Calculated properties

GaN (gallium nitride), interstitial Ni atom, charge +2, spin 1, about C3v symmetry, nucleus: Ga with 4 N at 1.94 to 1.99 Å, 3.79 Å from the atom with the most spin, mean of 3 alike; r2SCAN on HSE06 geometries (remark: the isotropic part lacks core polarization; in a test radical the isotropic part was over 25% off the all-electron value); gallium-69 contact hyperfine constant: -1.37 MHz; dipolar hyperfine coupling T(⁶⁹Ga) (A∥ = A_iso + 2T): 0.80 MHz